Calculated properties

- amorphous In-Ga-Zn oxide (In:Ga:Zn = 2:3:1), O atom (bonded to 1 Ga and 2 Zn; 2.81 Å from the defect) at an O vacancy with one H 2.5 Å away (charge -1; as H on metal; the missing O was bonded to 2 Ga and 1 Zn; the metals nearest to the vacant site are Ga at 1.4 Å, Zn at 1.6 Å, Ga at 2.9 Å, Ga at 3.4 Å and Zn at 3.4 Å): LAK on r2SCAN geometries (remark: such values missed their lab check; a learned potential made the glass; metals trap two of the electrons, and in HSE06 such forms are almost never as stable as charge +1) quadrupole coupling C_Q of ¹⁷O 5.03 MHz
- diamond cubic Si (Fd-3m), Zn on Si's site next to interstitial Cr, charge +1, spin 3/2, about C3v symmetry, nucleus: Si with 4 Si at 2.34 to 2.35 Å, 4.9 Å from the atom with the most spin, mean of 3 alike: PBEsol on HSE06 geometries (remark: may be spin-contaminated; the isotropic part lacks core polarization) isotropic ²⁹Si hyperfine coupling a -7.71 MHz, axial ²⁹Si hyperfine coupling b (A∥ = a + 2b) -0.76 MHz
- amorphous Ga-Zn oxide (Ga:Zn = 1:5), O atom (bonded to 4 Zn; 3.46 Å from the defect) at an O vacancy (charge +2; the missing O was bonded to 4 Zn; nearest metals Zn at 2.1 Å, Zn at 2.6 Å, Zn at 2.7 Å, Zn at 2.8 Å and Zn at 3.4 Å): HSE06 on r2SCAN geometries (remark: such values missed their lab check; a learned potential made the glass) quadrupole coupling C_Q of ¹⁷O -2.13 MHz
- amorphous-state HfOF<sub>2</sub>, reaction Hf(NMe2)4* → Hf vacancy + Hf(NMe2)4(g) at a top Hf atom (originally bonded to 6 F), simulation cell with a 1.39 nm² cross-section parallel to the surface: rev-vdW-DF2//r2SCAN+rVV10 (remark: not checked against measurements; one site of one small amorphous model) desorption energy of the etch product 2.50 eV
- fluorinated (-111) facet of m-HfO<sub>2</sub> (θ_F = 18.3 nm⁻²), surface Hf atom (bonded to 4 F and 4 O; 2.2 Å below the adsorbate-free surface's top heavy atom) beside intact adsorbed ZnEt2, coverage = 0.76/nm2: r2SCAN on r2SCAN+rVV10 geometries (remark: the surface is metastable, as it has a lower form; a bond of the surface opens) Bader charge of Hf (ground state) 2.73 e
- Rh(100) with adsorbed CH<sub>2</sub>CH: RPBE//rev-vdW-DF2 (remark: the same calculation in rev-vdW-DF2 missed its lab check) formation energy (against CH4(g) and H2(g)) 2.16 eV
- pristine (010) surface of β-Ga<sub>2</sub>O<sub>3</sub>, ordered monolayer of the amine C18H39N (R-NH2 → RNH2*, R = octadecyl), coverage 2.91 molecules nm⁻², 2 per surface cell: rev-vdW-DF2 (remark: not checked against measurements; the uncoated surface has a lower, rebuilt form; includes a rearrangement of the surface) reaction energy per molecule (from the uncoated surface and the gas, negative if favourable) -3.07 eV, reaction energy per area (from the uncoated surface and the gas, negative if favourable) -8.9 eV/nm²
- amorphous oxide with a metal composition of In:Ga:Zn = 4:1:1, Ga atom (bonded to 4 O; 3.82 Å from the defect) at an O vacancy (charge 0; the missing O was bonded to 2 In and 1 Ga; nearest metals Ga at 1.6 Å, In at 1.8 Å, In at 2.5 Å, In at 3.3 Å and In at 3.5 Å): HSE06 on r2SCAN geometries (remark: such values missed their lab check; a learned potential made the glass; the sign means little, as η is near 1) quadrupole coupling C_Q of ⁷¹Ga 8.2 MHz
- rutile GeO<sub>2</sub> (P4<sub>2</sub>/mnm, no. 136), gallium–gallium defect pair (Ga<sub>Ge</sub>–Ga<sub>Ge</sub>), lowest formation energy configuration for each q: HSEsol (remark: the pair may not be bound; not checked against measurements) transition level above valence band (-1/-2) 0.72 eV, pressure coefficient of the transition level's height above the valence band (-1/-2) 3 meV/GPa, pressure coefficient of the transition level's depth below the conduction band (-1/-2) 49 meV/GPa
- ethylcyclopentadienyl adlayer on the mixed Al/Ru-terminated RuAl(110) surface, 1.77 nm² of surface per periodic cell: rev-vdW-DF2 (remark: a forced packing, past saturation) work function (4.5 per nm²) 4.04 eV, mean Bader charge per adsorbate (4.5 per nm²) -0.58 e
- AlN, silicon–titanium defect pair (Si<sub>Al</sub>–Ti<sub>Al</sub>), charge 0, spin 1, about C1 symmetry, nucleus: Si with 4 N at 1.72 to 1.79 Å, part of the defect, 3.17 Å from the atom with the most spin: PBEsol on HSE06 geometries net spin on the atom (in its Voronoi cell) 0.021 electrons
- W_Zn-doped Zn<sub>2</sub>SnO<sub>4</sub> (P<sub>4122</sub>) at 3.12% Zn-site occupancy, 7.7×10²⁰ cm⁻³, ordered array of neutral impurities, 6 nearest-neighbor O, pure host's r2SCAN lattice, local symmetry 2, spin-orbit coupling neglected: DFT-r2SCAN (remark: not checked against measurements) magnetic moment per dopant 3 μB, magnetic moment on W 2.27 μB, magnetic moment on W's neighbors 0.12 μB
- Nd-doped monoclinic ZrO<sub>2</sub> (P21/c) with Nd on 6.25% of cation sites and charge-compensating vacancies on 1.56% of O sites, epitaxially strained to the (111) plane of the polar phase at +2% biaxial strain, in its own lowest-energy orientation, single Zr<sub>30</sub>Nd<sub>2</sub>O<sub>63</sub> SQS: r2SCAN+rVV10 volume per cation site 34.49 Å³, mean in-plane stress (positive if tensile) -1.5 GPa
- splitting of adsorbed SiF<sub>2</sub>I<sub>2</sub> into adsorbed SiF<sub>2</sub>I and one iodine adatom on the silicon-terminated (10-11) plane of hexagonal MoSi<sub>2</sub>: harmonic transition-state theory on r2SCAN+rVV10//rev-vdW-DF2 (remark: the same calculation in rev-vdW-DF2 missed its lab check on barriers; the surface itself rearranges) log10 of the backward rate constant in s⁻¹ (300 °C, per site at unit coverages) -4.9
- gaseous SiCl3(iPr-amd)⁻, doublet, anion of: trichloro(N,N'-diisopropylacetamidinato)silane: ωB97X-D3(BJ) Hirshfeld spin population on the N,N'-diisopropylacetamidinato ligand 0.91
- Al<sub>2</sub>O<sub>3</sub> (amorphous, initially bare) after HBr adsorption to a surface coverage of 9.9 per square nanometer, removal of one surface atom as H2O(g), simulation cell with a 1.11 nm² cross-section parallel to the surface: RPBE//r2SCAN+rVV10 (remark: not checked against measurements; a rebuilt layer, which a real surface needn't reach; an upper bound; one patch of a glass that a learned potential made) removal energy (at the easiest site found, with any ligands taken from the surface) 1.59 eV